According to rev-vdW-DF2, adsorbed SiH3 on NiSi(111) (mixed Ni/Si termination, CH2CHCH2 precoverage 1.7 nm⁻²) (cell cross-section 1.16 nm^2) has a shortest bond from adsorbate Si to surface Si of 2.36 Å and a Si-H bond length within the adsorbate of 1.50 Å.